Simulation summary

r2SCAN+rVV10 predicts that Rb1 Sn1 Te2 Tl1 in C2/m has a centroid of the occupied Sn 5s PDOS (E_VBM = 0) of -6.43 eV, a Sn 5p orbital occupancy per atom of 2.2, a Te 5s orbital occupancy per atom of 1.8, a centroid of the occupied Te 5s PDOS (E_VBM = 0) of -10.74 eV, a Te 5p orbital occupancy per atom of 4.5 and a centroid of the occupied Te 5p PDOS (E_VBM = 0) of -2.02 eV.
r2SCAN+rVV10 predicts that Fr1 Sb2 Te4 in P-1 has a centroid of the occupied Te 5p PDOS (E_VBM = 0) of -2.23 eV.
r2SCAN+U+rVV10 gives I4 Mn1 Sn1 in C2/m a centroid of the occupied I 5p PDOS (E_VBM = 0) of -2.55 eV.
r2SCAN+rVV10 gives Cl8 Cs1 Tl1 Zn2 in R-3 a centroid of the occupied Zn 3d PDOS (E_VBM = 0) of -5.34 eV, a Cl 3p orbital occupancy per atom of 5.6 and a centroid of the occupied Cl 3p PDOS (E_VBM = 0) of -1.82 eV.
r2SCAN+U+rVV10 predicts that Cl8 Ga2 V1 in C2/c has a centroid of the occupied Cl 3p PDOS (E_VBM = 0) of -3.31 eV.
r2SCAN meta-GGA gives Ag2 Cl6 In1 Li1 in R3 a centroid of the occupied Cl 3p PDOS (E_VBM = 0) of -2.59 eV.
r2SCAN+rVV10 predicts that CsCmTe2 in R-3m has a centroid of the occupied Te 5s PDOS (E_VBM = 0) of -10.07 eV, a Te 5p orbital occupancy per atom of 4.8 and a centroid of the occupied Te 5p PDOS (E_VBM = 0) of -1.51 eV.
r2SCAN+rVV10 gives Ag1 Cs2 Np3 S8 in P1 a centroid of the occupied Np 5f PDOS (E_VBM = 0) of -1.12 eV, a S 3p orbital occupancy per atom of 4.5 and a centroid of the occupied S 3p PDOS (E_VBM = 0) of -2.37 eV.
r2SCAN+rVV10 predicts that BaBiCuSe3 in P21/m has a centroid of the occupied Cu 3d PDOS (E_VBM = 0) of -1.88 eV, a Se 4p orbital occupancy per atom of 4.9 and a centroid of the occupied Se 4p PDOS (E_VBM = 0) of -3.01 eV.
r2SCAN meta-GGA gives TlFeVS3 in P21/m a centroid of the occupied V 3d PDOS (E_VBM = 0) of -1.92 eV, a S 3p orbital occupancy per atom of 4.7 and a centroid of the occupied S 3p PDOS (E_VBM = 0) of -3.57 eV.
r2SCAN+rVV10 predicts that Ac1 As2 K3 S8 in C2/c has a centroid of the occupied As 4s PDOS (E_VBM = 0) of -12.76 eV, an As 4p orbital occupancy per atom of 2.7, a S 3p orbital occupancy per atom of 4.7 and a centroid of the occupied S 3p PDOS (E_VBM = 0) of -1.75 eV.
r2SCAN+rVV10 predicts that Cs1 Ge1 S2 Se1 Tl1 in C2/m has a centroid of the occupied Ge 4s PDOS (E_VBM = 0) of -9.71 eV, a Ge 4p orbital occupancy per atom of 2.2, a Se 4p orbital occupancy per atom of 4.6, a centroid of the occupied Se 4p PDOS (E_VBM = 0) of -1.48 eV, a S 3p orbital occupancy per atom of 4.7 and a centroid of the occupied S 3p PDOS (E_VBM = 0) of -2.20 eV.
r2SCAN+rVV10 gives Cl18 Cs1 Fe1 La1 Zr6 in P-31c a centroid of the occupied Fe 3d PDOS (E_VBM = 0) of -1.53 eV, a Zr 4d orbital occupancy per atom of 2.7, a Cl 3p orbital occupancy per atom of 5.4 and a centroid of the occupied Cl 3p PDOS (E_VBM = 0) of -4.03 eV.
r2SCAN+rVV10 predicts that Cl1 I2 Sb1 in Imm2 has a centroid of the occupied Cl 3p PDOS (E_VBM = 0) of -2.92 eV.
r2SCAN+U+rVV10 predicts that Cl6 Cu2 Li1 Pb1 in C2 has a centroid of the occupied Cl 3p PDOS (E_VBM = 0) of -2.80 eV.
r2SCAN+rVV10 gives K2CrHf2Se6 in C2/m a centroid of the occupied Se 4p PDOS (E_VBM = 0) of -3.62 eV.